Task: estimate the r2SCAN+D3(BJ) result for an atomically thin sheet of SnTeS$_{4}$ (Pmn2$_{1}$) (thickness of 4 layers).
Answer: mean distance to the nearest neighbour 2.594 Å

Q: What does r²SCAN give for a (010)-oriented surface of Y$_{6}$Au$_{5}$Sn (Cmmm) (t$_{film}$ = 22.8 Å)?
A: The density of states within about 0.2 eV of the Fermi level is 0.572 states/eV per atom.